| Crystal | Space group | Case | Method | Remark | Step dipole moment per period (positive if it lowers the work function) [D] |
|---|---|---|---|---|---|
| cubic Cu | Fm-3m, no. 225 | [1-10] step on the (110) surface, vicinal model: unreconstructed (3 3 -1), single-height steps, terrace width = 5.3 Å | r2SCAN+rVV10 on rescaled PBEsol geometries | such dipoles came out smaller than the few measured ones | -0.034 |